First-principles data

| Formula | Space group | Functional | Remark | ρ0 per at.% excess Zr (dilute limit, Al vacancies) [uOhm cm] |
|---|---|---|---|---|
| cubic ZrAl3 | #221 | PBEsol + defect scattering theory | not checked against measurements; this defect holds the excess only below a site fraction of about 4e-05 at 400 °C | 19.4 |